Copper-site cobalt in L12 AuCu3 [Pm-3m] (1 in 24) was studied in HSE06, where its substitution energy equals 0.04 eV.
Gd substituting for Ta in TaPd [P4/nmm] (1 in 16) was studied in PBEsol, where its lattice constant a equals 3.291 Å, its lattice constant c equals 6.042 Å, its mean distance from the doped site to its 14 nearest neighbours equals 3.028 Å and its change in volume per atom equals 1.505 %.
Magnesium-site vanadium in CaTi2O4-type Al2MgO4 (1 in 10) was studied in HSE06, where its calculated widest gap near the Fermi level equals 3.718 eV, its calculated gap between filled and empty levels equals 3.718 eV, its net spin moment of the cell equals 3 μB and its largest spin moment on one atom equals 2.353 μB.
Within SevenNet-l3i5 (machine-learned potential), Ca4Ir4La3YZn4 [C2] is found to have an energy of formation of -0.51 eV per atom.
A neutral Ru vacancy (site 1 of 2) in VWRu6 [P-6m2] (24-atom cell) was studied in r²SCAN, where its density of states within about 0.4 eV of the Fermi level equals 1.005 states/eV per atom.
Within PBEsol, lanthanum copper oxide (LaCuO3) [Pbcm] is found to have an energy of formation of -2.08 eV per atom.
The (001) surface plane of zinc tungsten oxide (Zn2WO4) [C2/c] (4.3 Å film) was studied in r²SCAN (remark: doubtful: the cells may differ in a second way, such as a distortion that only some of them made, so their differences needn't come from the stated change), where its surface energy equals 0.92 J/m².
A neutral S vacancy (next to 1 Mo and 2 Nb) in Nb2MoVS8 [Pmm2] (24-atom cell) was studied in HISS, where its net spin moment of the cell equals 5.986 μB and its largest spin moment on one atom equals 1.604 μB.